First-principles data

In6As5Sb (P-4m2, No. 115) by HSE06 hybrid DFT → calculated band gap E_g 0.2 eV
BaCu2O2 (I41/amd), +3% shear strain between [100] and [001] by r2SCAN meta-GGA → lowest optical-branch frequency at the BZ center (negative for an imaginary mode) 49.86 cm-1
CsNaMg2As2 (P4mm) by r2SCAN meta-GGA (remark: without LO-TO splitting) → highest Γ-point phonon frequency 303 cm-1
dhcp palladium by DFT (PBEsol) → electronic density of states near the Fermi level (within about 0.2 eV) 2.148 states/eV per atom, Fermi-surface average of v_F 2.398 10⁵ m/s
Ti6Zr3CN2 (C2/m, No. 12) by SCAN+rVV10 → heat of formation -1.0 eV atom⁻¹
InScY2N4 (Pmm2, No. 25), uniaxial ε_[001] = -3.6%, ε_⊥ = 0 by DFT (PBEsol) → calculated smallest direct gap 0.589 eV
CdY2La (Pmm2, No. 25), constrained to the LaY2In lattice by DFT (PBEsol) → electronic density of states near the Fermi level (within about 0.2 eV) 1.253 states/eV per atom, Fermi-surface average of v_F 2.337 10⁵ m/s, intraband plasma frequency ω_p (isotropic average) 2.854 eV, ρ_0λ averaged over transport directions 17.72 10⁻¹⁶ Ω m²
PbNiIrCd (F-43m, No. 216) by r2SCAN meta-GGA → lowest optical-branch frequency at the BZ center (negative for an imaginary mode) 68.82 cm-1
Hg3ZnSe2STe (Pm, No. 6) by HLE17 → calculated band gap E_g 0.0 eV
Li2KAs (Pmmn, No. 59) by r2SCAN meta-GGA → mean atomic volume 23 Å³/atom
SO3 (sulfuric anhydride) (P21/c, No. 14), ε_biax = +1.5% in the (001) plane by r2SCAN+D3(BJ) → total energy per atom referenced to zero strain 0.867 meV/atom, avg. in-plane stress (+ = tension) 0.680 GPa
BiScAs2O8 (Pnc2, No. 30) by DFT (PBEsol) → mean high-frequency relative permittivity 5.037, static refractive index n(0) averaged over directions 2.244
Au2C (P63/mmc, No. 194) by PET-OMat-S (machine-learned potential) → lowest optical-branch frequency at the BZ center (negative for an imaginary mode) -37.97 cm-1
TlAg2CsCl4 (P2/m, No. 10) by DFT-LDA (remark: doubtful: it relaxed to a cell whose proportions differ from the given one's by over 8%) → hole effective mass m_h* harmonically averaged over directions 0.608 mₑ
Hg4Pb2Se3S3 (P1, No. 1) by HSE06 hybrid DFT (remark: doubtful: it relaxed to a cell whose proportions differ from the given one's by over 8%) → calculated smallest direct gap 2.120 eV, hole effective mass m_h* harmonically averaged over directions 0.911 mₑ
GaNi2Ca2 (C2/m, No. 12) by DFT (PBEsol) → mean atomic volume 19 Å³/atom
Rb2I2BrCl3 (R3m, No. 160) by r2SCAN meta-GGA → mean high-frequency relative permittivity 3.272, static refractive index n(0) averaged over directions 1.809, birefringence (n_e − n_o) 0.515
InZrSc2 (P4/mmm, No. 123), ε_biax = +2% in the (001) plane by r2SCAN meta-GGA → lowest optical-branch frequency at the BZ center (negative for an imaginary mode) 112.2 cm-1
RuW2Mo3 (P4/mmm, No. 123) by SOGGA11 → heat of formation 0.1 eV atom⁻¹
NiCo2Ge2 (R3m, No. 160), uniaxially strained by -1.6% along [11-20] by SevenNet-l3i5 (machine-learned potential) → total energy per atom referenced to zero strain 0.644 meV/atom, σ (uniaxial, tension positive) -1.047 GPa
ordered Ga0.4Al0.6As (Cm, No. 8) by HSE06 hybrid DFT → calculated band gap E_g 2.1 eV
WTa2O8 (Cm, No. 8), ε_biax = +1.5% in the (001) plane by HSE06 hybrid DFT → calculated band gap E_g 2.7 eV
KRhTe2 (P-3m1) by TASK → electron effective mass 0.35 mₑ
BeCdSeTe (Pmm2), +1.5% biaxial strain in the (100) plane, other dimensions held by optPBE-vdW → calculated smallest direct gap 0.740 eV
AlPS3Se (P1, No. 1), ε_biax = +1.6% in the (001) plane by r2SCAN meta-GGA (remark: without LO-TO splitting) → highest Γ-point phonon frequency 538 cm-1
In6NP4As (P3m1, No. 156) by GFN1-xTB (tight binding) → elastic stiffness constant C44 10.84 GPa, Poisson's ratio ν_H in the Hill approximation 0.369, Vickers hardness H_V from an empirical formula 2.710 GPa, aggregate compressional wave velocity V_P 4.183 km/s, transverse elastic wave velocity in the polycrystal 1.903 km/s, θ_D^el 217.9 K
Ta4SiC2As (P-6m2, No. 187) by DFT (PBEsol) → lowest optical-branch frequency at the BZ center (negative for an imaginary mode) 89.06 cm-1, e-ph resistivity at 300 K (I ∥ ab) 19.99 uOhm cm, 300 K lattice-scattering resistivity along c 17.73 uOhm cm, λ 0.328, electron MFP at 300 K 9.922 nm
TaIrRhNi (Pmmm), on the lattice of HfIrRhNi by r2SCAN meta-GGA → mean nearest-neighbour distance 2.709 Å, ⟨d⟩ from the Ta site to its 12 NNs 2.732 Å
RhIrMoW (Pmmm, No. 47) by r2SCAN meta-GGA → λ 0.353, electron MFP at 300 K 12.57 nm
L12 Pt3V, uniaxially strained by -3% along [001] by HSE06 hybrid DFT → magnetic moment per atom 0.3 μB/atom; vs lab value: unstrained Pt3V (Cu3Au type, Pm-3m): saturation moment per atom 0.0253 μB (atomically ordered)
Zn2AuNb (Cmmm, No. 65) by optB88-vdW → mean atomic volume 16 Å³/atom
GaZn2MgSr (Imm2, No. 44) by DFT (PBEsol) → aggregate compressional wave velocity V_P 4.037 km/s, transverse elastic wave velocity in the polycrystal 2.174 km/s, θ_D^el 260.6 K